Simulation summary

CaSr₂BaSe₄ (P2/m), -2% strain applied along the [100] axis
functional: DFT (r2SCAN)
remark: without LO-TO splitting
ω_max(Γ): 188 cm^-1

CuRh₂Zr (P4/mmm)
functional: HSE12s
atomic volume: 15 Å^3/atom

CdSnGeZnO₄ (Pm), +4.5% [010]/[001] shear strain
functional: DFT-PBEsol
lowest zone-center optical phonon frequency (negative if imaginary): 62.04 cm^-1

SnAg₂Mg (P4/mmm)
functional: DFT (r2SCAN)
atomic volume: 19 Å^3/atom

Cd₂PdY₃ (P4/mmm)
functional: DFT (r2SCAN)
atomic volume: 24 Å^3/atom

Ga₄Se₃S (P6₃mc), -1.2% (0001) biaxial strain
functional: DD-r²SCANH
computed smallest direct gap: 2.668 eV

Al₄S₄TeSe (Cm)
functional: HISS
remark: doubtful: it includes the strain energy of another functional's geometry
ΔE_mix vs. C2/m Al₂S₂Se and C2/m Al₂S₂Te: 4.262 meV/atom

HfPd (P21/m)
functional: DFT (r2SCAN)
atomic volume: 18 Å^3/atom

PCl₃ (P6₃), under an applied pressure of 1.5 GPa
functional: HSE06+D3
a-axis lattice constant: 6.275 Å
unit-cell parameter c: 6.329 Å
mass density: 2.113 g/cc
average nearest-neighbor distance: 2.039 Å
d_min(Cl–first shell): 2.039 Å
d_max from Cl to its first coordination shell: 2.039 Å

AuCaSrAs (F4̄3m)
functional: DFT (LDA)
atomic volume: 24 Å^3/atom

Cu₂SrS₂ (I4/mmm)
functional: PBEsol+D3
atomic volume: 17 Å^3/atom

AlPb (P4/mmm)
functional: DFT-PBEsol
frequency of the highest optical mode at Γ in the computed cell: 178.3 cm^-1